At the GFN1-xTB (tight binding) level, SiGe (Amm2, orthorhombic) ((100)-plane biaxial strain: -1.2%) shows an energy relative to the unstrained cell of 3.115 meV/atom and a mean in-plane stress, positive in tension of -1.802 GPa.

At the PET-OMAD-S (machine-learned potential) level, TaNb3CN3 (Pmm2) (+1% uniaxial strain along [001], other dimensions held) shows an energy relative to the unstrained cell of 1.678 meV/atom and a uniaxial stress, positive in tension of 4.896 GPa.

At the GFN1-xTB (tight binding) level, B4N3As (Pmm2, orthorhombic) ((100)-plane biaxial strain: +1%) shows an energy relative to the unstrained cell of 3.360 meV/atom and a mean in-plane stress, positive in tension of 6.917 GPa.

According to SevenNet-0 (machine-learned potential), HgPtO2 (P2_1/c, monoclinic) (uniaxial [010] strain of +2%, laterally clamped) (remark: doubtful: it relaxed to a cell whose proportions differ from the given one's by over 8%) has an energy relative to the unstrained cell of 1.568 meV/atom and a uniaxial stress, positive in tension of 1.620 GPa.

At the PET-OMat-S (machine-learned potential) level, InSc5N6 (C2/m, monoclinic) ((100)-plane biaxial strain: +0.5%) shows an energy relative to the unstrained cell of 0.734 meV/atom and a mean in-plane stress, positive in tension of 2.017 GPa.

According to MACE-MPA-0 (machine-learned potential), GaSc2YN4 (C2/m, monoclinic) (-3.6% [001] uniaxial strain) has an energy relative to the unstrained cell of 14.88 meV/atom and a uniaxial stress, positive in tension of -11.47 GPa.

At the DFT (PBE) level, a two-dimensional (2D) nanosheet of PtSnSe4 (-1.5% equibiaxial in-plane strain) shows an energy relative to the unstrained cell of 5.023 meV/atom and a mean in-plane stress, positive in tension of -1.298 N/m.

At the PET-OMat-S (machine-learned potential) level, strontium aluminum tantalate (P4/mmm, tetragonal) ((110)-plane biaxial strain: -0.75%) shows an energy relative to the unstrained cell of 1.459 meV/atom and a mean in-plane stress, positive in tension of -2.539 GPa.

According to MACE-MPA-0 (machine-learned potential), Ta2ZrC3 (C2/m, monoclinic) ((001)-plane biaxial strain: +1.5%) has an energy relative to the unstrained cell of 10.71 meV/atom and a mean in-plane stress, positive in tension of 9.569 GPa.

According to WC, AlIn7As8 (Pmm2, orthorhombic) ((001)-plane biaxial strain: +4.5%, cell clamped out of plane) has an energy relative to the unstrained cell of 40.05 meV/atom and a mean in-plane stress, positive in tension of 4.612 GPa.

According to vdW-DF-C09, Ga4Tl4SSe7 (Pm, monoclinic) ((001)-plane biaxial strain: +1%) has an energy relative to the unstrained cell of 1.280 meV/atom and a mean in-plane stress, positive in tension of 0.720 GPa.

At the MACE-MPA-0 (machine-learned potential) level, NiPtCo (Imm2, orthorhombic) ((001)-plane biaxial strain: +2%, cell clamped out of plane) shows an energy relative to the unstrained cell of 15.46 meV/atom and a mean in-plane stress, positive in tension of 9.194 GPa.

At the PET-OMat-S (machine-learned potential) level, CoNi4Cu5 (P-6m2) (-3% biaxial strain in the (0001) plane) shows an energy relative to the unstrained cell of 27.40 meV/atom and a mean in-plane stress, positive in tension of -13.82 GPa.

At the DFT-LDA level, GaCu2Ag3Ni2 (Pmmm, orthorhombic) ((001)-plane biaxial strain: -3%) (remark: doubtful: it includes the strain energy of another functional's geometry) shows an energy relative to the unstrained cell of -10.89 meV/atom.

According to SevenNet-l3i5 (machine-learned potential), Ti3SrBa2O9 (Amm2, orthorhombic) ((001)-plane biaxial strain: -1%) has an energy relative to the unstrained cell of 2.531 meV/atom and a mean in-plane stress, positive in tension of -3.135 GPa.

At the PET-OMAD-S+D3(BJ) (machine-learned potential) level, zinc germanium dinitride (P3m1, trigonal) ((10-10)-plane biaxial strain: +2.4%) shows an energy relative to the unstrained cell of 11.89 meV/atom and a mean in-plane stress, positive in tension of 7.033 GPa.